Compound; System; Method; Remark; ¹¹⁵In C_Q [MHz]; Asymmetry parameter η of the electric field gradient tensor
low-density amorphous InGaZnO4 (5.53 g/cm³); "In atom (with a share of the trapped electrons; neighbours O at 2.19, 2.20 and 2.22 Å; nearest metal In at 2.98 Å; 2.71 Å from the defect) at interstitial H (charge -1; as a hydroxyl; nearest metals Zn at 2.5 Å, Ga at 2.6 Å, In at 2.7 Å, Zn at 2.8 Å and Ga at 3.0 Å)"; LAK on r²SCAN geometries; "such values missed their lab check, which had only other elements; a learned potential made the glass; the structure isn't a minimum in HSE06; metals trap two of the electrons, and in HSE06 such forms are almost never as stable as charge +1; includes a lasting rearrangement of the glass"; -330; 0.56